DFT results

CrRu2Sn (space group Fm-3m) was studied in MACE-MPA-0 (machine-learned potential) (remark: not the ground state), where its volume equals 15.2 Å^3/atom.
Ta2NbP3 (space group R32) was studied in r2SCAN meta-GGA, where its volume equals 15.9 Å^3/atom.
ScTiHf2Pd12 (space group I4/mmm) was studied in r2SCAN meta-GGA, where its volume equals 15.5 Å^3/atom.
Within PET-MAD-S 1.6 (machine-learned potential), ScHfN (space group P3m1) is found to have a volume of 15.5 Å^3/atom.
Within DFT (PBEsol), TiTaNbIr (space group F-43m) is found to have a volume of 15.8 Å^3/atom.
Within PET-OMAD-S (machine-learned potential), Hf5ScAu8 (space group Amm2) is found to have a volume of 18.4 Å^3/atom.
Within r²SCAN-L, PdAg (space group P-6m2) is found to have a volume of 16.4 Å^3/atom.
Within DFT (PBEsol), Pd8Sn3 (space group C2/m) is found to have a volume of 15.9 Å^3/atom.
Ti2ZrNi4Si4 (space group Immm) was studied in vdW-DF2, where its volume equals 14.2 Å^3/atom.
ZrMn2B2 (space group I4/mmm) was studied in SevenNet-0 (machine-learned potential), where its volume equals 10.7 Å^3/atom.
CoNi5Al9 (space group R3) was studied in BEEF-vdW, where its volume equals 13.9 Å^3/atom.
CrRh2 (space group Cmcm) was studied in DFT (PBEsol), where its volume equals 12.7 Å^3/atom.
LaRuRhSiP (space group C2) was studied in MACE-MPA-0 (machine-learned potential), where its volume equals 17.2 Å^3/atom.
Within DFT (PBEsol), SrLaAgZn (space group Pm) is found to have a volume of 28.1 Å^3/atom.
Within PET-OMat-S+D3(BJ) (machine-learned potential), InGaAl3Sb5 (space group Cm) is found to have a volume of 30.1 Å^3/atom.
Within DFT (PBEsol), NbV3O8 (space group C2/m) (remark: doubtful) is found to have a volume of 12.1 Å^3/atom.